First-principles data

[DFT (PBEsol)] orthorhombic Gd₂TiO₅ (Pnma) (remark: without LO-TO splitting): highest zone-center phonon frequency = 838 cm-1
[r2SCAN+U] tetragonal MgInVO₄ (P4₁22) (remark: without LO-TO splitting): highest zone-center phonon frequency = 691 cm-1
[r2SCAN+rVV10] tetragonal Mg₅Te₄S (I4̄m2) (remark: without LO-TO splitting): highest zone-center phonon frequency = 318 cm-1
[r2SCAN meta-GGA] orthorhombic Ba₂MoO₅ (Pna2₁) (remark: without LO-TO splitting): highest zone-center phonon frequency = 823 cm-1
[r2SCAN+rVV10] Si2Se (Cmcm) (remark: without LO-TO splitting): highest zone-center phonon frequency = 530 cm-1
[r2SCAN meta-GGA] trigonal InHfSbO₆ (P3̄1c) (remark: without LO-TO splitting): highest zone-center phonon frequency = 686 cm-1
[r2SCAN+U] Sr4Mn3Ge3O15 (P63/m) (remark: has imaginary modes; without LO-TO splitting): highest zone-center phonon frequency = 782 cm-1
[r2SCAN meta-GGA] orthorhombic BaCaTaN₃ (Cmcm) (remark: has imaginary modes; without LO-TO splitting): highest zone-center phonon frequency = 803 cm-1
[r2SCAN meta-GGA] tetragonal SrCu₂SiS₄ (I4̄2m) (remark: without LO-TO splitting): highest zone-center phonon frequency = 521 cm-1
[r2SCAN+U] triclinic Ni₅(SeO₃)₄Br₂ (P1̄) (remark: without LO-TO splitting): highest zone-center phonon frequency = 837 cm-1
[r2SCAN meta-GGA] orthorhombic Ca₂Pt₃Al₉ (Cmcm) (remark: without LO-TO splitting): highest zone-center phonon frequency = 409 cm-1
[r2SCAN+U] orthorhombic Cs₂FeO₄ (Pnma) (remark: without LO-TO splitting): highest zone-center phonon frequency = 879 cm-1